First-principles data

Compound & Symmetry & Functional & Remark & Bulk over shear modulus & Longitudinal sound speed [km/s] & Transverse sound speed [km/s] & Mean sound speed [km/s] & Debye temperature [K] & Minimum lattice thermal conductivity [W/(m K)] \\
\hline
Sr2AuAl7 & P4mm, tetragonal & DFT-r2SCAN & metallic, and in good metals electrons carry most of the heat & 1.65 & 5.28 & 3.06 & 3.40 & 363 & 0.82 \\
NiPdZn5 & P4/mmm, tetragonal & DFT-r2SCAN & metallic, and in good metals electrons carry most of the heat & 4.78 & 4.32 & 1.75 & 1.98 & 243 & 0.74 \\
SrPd3P & P4/nmm, tetragonal & DFT-r2SCAN & metallic, and in good metals electrons carry most of the heat & 2.76 & 4.53 & 2.24 & 2.51 & 283 & 0.71 \\
ScZr2Cu & I4/mmm, tetragonal & DFT-r2SCAN & metallic, and in good metals electrons carry most of the heat & 2.08 & 5.03 & 2.72 & 3.03 & 332 & 0.79 \\